Simulation summary

r2SCAN run on tetragonal BaAuSn3 in I4mm finished: formation energy = -0.56 eV/atom
MACE-MPA-0 (machine-learned potential) run on orthorhombic Ti3MnAu8 in Immm finished: bulk modulus = 165 GPa
OFR2 run on monoclinic K3CrMo2O6 in C2/m (remark: not the ground state) finished: computed band gap = 0.00 eV
PET-OMat-S (machine-learned potential) run on tetragonal Ag2InGaSe4 in I-4 finished: volume = 27.4 Å³/atom
LDA run on orthorhombic W3MoS8 in Pmm2 finished: volume = 17.2 Å³/atom
r2SCAN run on trigonal FrRb2H3 in P-3m1 finished: static dielectric constant = 8.6
r2SCAN run on MgSn4Se5 in R-3m, -1% biaxial strain in the (0001) plane finished: density of states within about 0.2 eV of the Fermi level = 0.035 states/eV per atom, energy relative to the unstrained cell = 1.384 meV/atom, mean in-plane stress, positive in tension = -0.845 GPa
r2SCAN run on rhombohedral La2CCl in R-3m finished: resistivity from phonons at 300 K (in the basal plane) = 34.11 μΩ cm, resistivity from phonons at 300 K (along c) = 172.1 μΩ cm, electron-phonon coupling constant λ = 0.470, electrons' mean free path at 300 K = 4.914 nm